Calculated properties

CdAlSbSe (space group R3m)
functional: HSE06
effective mass of electrons: 0.13 m_0

Mg6SeS2Te3 (space group P31m), +0.5% biaxial strain in the (0001) plane
functional: TASK
effective mass of electrons: 0.31 m_0

CaPbAl2O5 (space group Cm)
functional: PBEsol
effective mass of electrons: 0.43 m_0

In2Al3P4Sb (space group Imm2)
functional: optB88-vdW
effective mass of electrons: 0.12 m_0

Ca3GeO5 (space group P-43m)
functional: AM05
effective mass of electrons: 0.43 m_0

C26H16O2 (space group P2_1/c), +1% biaxial strain in the (010) plane
functional: r²SCAN+D3(BJ)
effective mass of electrons: 1.56 m_0

CsKNb2O6 (space group Amm2)
functional: r2SCAN
effective mass of electrons: 0.73 m_0

InS (space group P6_3/mmc)
functional: rev-vdW-DF2
effective mass of electrons: 0.13 m_0
measured: InS (orthorhombic, Pnnm): electron mass = 0.4 m_e